formula  symmetry  method  remark  energy of formation [eV per atom]  measured
As₂Na₄Sr  No. 166  r²SCAN  -  -0.74  -
Pd2GeSi  Pmc21  revTPSS  doubtful: it includes the strain energy of another functional's geometry  -0.54  -
BiCu₃Se₄  No. 12  LDA  doubtful: it includes the strain energy of another functional's geometry  -0.04  -
Au₂HgS₂SnTe₂  No. 42  r²SCAN  -  -0.10  -
Pb₃S₃SeZn  No. 160  PET-OMAD-S (machine-learned potential)  -  -0.50  -
Au₃Cu  No. 139  HSE06  -  -0.04  Au3Cu (phase not stated): formation enthalpy = -16.1 kJ/mol (298 K)
Ni₆SbTi  No. 123  PBEsol  -  -0.35  -
SnZn₈  No. 139  PET-OMat-S (machine-learned potential)  -  0.06  -
Mn4Al  I4/m  PET-OMat-S (machine-learned potential)  -  -0.14  -
Se₄Zr₅  No. 87  PBEsol  -  -1.23  -
Co₂GeNi₂Si  No. 99  SevenNet-l3i5 (machine-learned potential)  -  -0.37  -
Zn2Hg3SeTe4  Immm  vdW-DF2  doubtful: it includes the strain energy of another functional's geometry  0.11  -
Cd₂SiTe₄  No. 121  MACE-MPA-0 (machine-learned potential)  -  -0.30  -
AgAl₅Co₂Cu₂  No. 12  MACE-MPA-0 (machine-learned potential)  -  -0.29  -
Ta7Pt6  R-3m  MACE-MPA-0 (machine-learned potential)  -  -0.46  -
As₂GeNi₇  No. 139  MS-B86bl  -  -0.27  -